Calculated properties

When samarium hafnium oxide (Sm2Hf2O7) [Fd-3m, No. 227] is calculated with HSE06 (remark: 4f levels left out), the calculated lowest direct bandgap is 5.22 eV.
When intermetallic Fe3CoAl4 [P4/mmm, No. 123] is calculated with PBEsol, the atomic volume is 11.4 Å³/atom.
We ran r2SCAN0 on barium calcium oxide (BaCa2O3) [P-3m1, No. 164] and found that its calculated lowest direct bandgap is 5.09 eV, its theoretical density is 4.63 g/cm³ and its energy above the lowest-energy combination of other phases is 90 meV/atom.
When intermetallic Sr2NiRh2 [Cmce, No. 64] is calculated with r²SCAN, the theoretical density is 6.68 g/cm³, the energy above the lowest-energy combination of other phases is 11 meV/atom, the E_coh per atom is 4.02 eV per atom and the DOS at the Fermi level is 0.50 per eV per atom.